First-principles data

As3Cd3S2Sc3Se [No. 8] / SCAN (remark: doubtful: it includes the strain energy of another functional's geometry) / ΔE_f -0.94 eV atom⁻¹